First-principles data

r2SCAN run on Na7Sr8CaMn8H48 (F222, orthorhombic), (100) slab finished: surface energy per unit area = 0.39 J m-2
r2SCAN run on Ta2NbRu (Fm-3m, cubic), (110) slab finished: surface energy per unit area = 2.67 J m-2
r2SCAN+rVV10 run on BaS3 (P21212), (010) surface finished: surface energy per unit area = 0.45 J m-2
r2SCAN run on AgZn2InO4 (I-42m, tetragonal), (101) slab finished: surface energy per unit area = 0.91 J m-2
r2SCAN run on Zn15SnGe16As8P24 (P1, triclinic), (1-10) slab (remark: may be polar) finished: surface energy per unit area = 0.76 J m-2
r2SCAN+rVV10 run on nitronium tetranitratoaurate (P21/c, monoclinic), (10-1) slab finished: surface energy per unit area = 0.25 J m-2
r2SCAN+U+rVV10 run on SrCuF4 (I4/mcm, tetragonal), (001) slab (remark: may be polar) finished: surface energy per unit area = 2.27 J m-2
RPBE run on Cu5S4 (I-42m, tetragonal), (114) slab finished: surface energy per unit area = 0.23 J m-2
r2SCAN run on KCdAsO4 (Pnma), (011) surface finished: surface energy per unit area = 0.62 J m-2
r2SCAN+rVV10 run on CuAu-ordered Ga2SbAs (P-4m2), (100) surface finished: surface energy per unit area = 0.72 J m-2
r2SCAN run on Cu3AsTe4 (I-42m, tetragonal), (102) slab finished: surface energy per unit area = 0.30 J m-2
LDA run on YIrSi (Pnma), (102) surface finished: surface energy per unit area = 1.81 J m-2
r2SCAN run on CdZn2S3 (C2221, orthorhombic), (310) slab finished: surface energy per unit area = 0.50 J m-2
r2SCAN run on AgNiPd2O6 (C2/m, monoclinic), (001) slab (remark: may be polar) finished: surface energy per unit area = 0.64 J m-2
r2SCAN run on CuAl7Ti8N16 (P-1, triclinic), (312) slab finished: surface energy per unit area = 1.40 J m-2
r2SCAN run on Zr4AlN2 (P63/mmc, hexagonal), (10-13) slab finished: surface energy per unit area = 1.81 J m-2